Computed values

1. Cd₃SeTe₂ (space group Imm2), in the unit cell of Hg₃SeTe₂: LDA Voigt–Reuss–Hill shear modulus 15.84 GPa, isotropic Young's modulus in the Voigt–Reuss–Hill (VRH) scheme 42.53 GPa, polycrystalline Poisson's ratio ν (Hill average) 0.343, speed of sound (longitudinal, polycrystalline) 3.370 km/s, polycrystalline transverse sound velocity 1.649 km/s, Debye characteristic temperature from elastic data 173.9 K
2. Cs2CuAlI6 (space group P4/mmm): PET-OMAD-S (machine-learned potential) Voigt–Reuss–Hill shear modulus 12.71 GPa, isotropic Young's modulus in the Voigt–Reuss–Hill (VRH) scheme 32.26 GPa, elastic stiffness c11 43.95 GPa, elastic stiffness c12 15.13 GPa, elastic stiffness c13 14.74 GPa, elastic stiffness c33 34.37 GPa
3. YIn2N3 (space group P-3m1): LDA Voigt–Reuss–Hill shear modulus 98.97 GPa, isotropic Young's modulus in the Voigt–Reuss–Hill (VRH) scheme 252.2 GPa, elastic stiffness c11 345.7 GPa, elastic stiffness c12 119.0 GPa, elastic stiffness c13 104.6 GPa
4. La₅YO₉ (space group P3m1): SevenNet-0 (machine-learned potential) Voigt–Reuss–Hill shear modulus 23.86 GPa, isotropic Young's modulus in the Voigt–Reuss–Hill (VRH) scheme 66.84 GPa, elastic stiffness c11 176.7 GPa, elastic stiffness c12 123.3 GPa, elastic stiffness c13 78.84 GPa, elastic stiffness c33 127.7 GPa